Calculated properties

* B2 nickel monoaluminide (space group Pm-3m): MS2 electronic density of states near the Fermi level (within about 0.4 eV) 0.445 states/eV per atom
* B20 AlPt (space group P2_13), Mg_Al center, 25% Mg doping: DFT (PBEsol) electronic density of states near the Fermi level (within about 0.4 eV) 0.364 states/eV per atom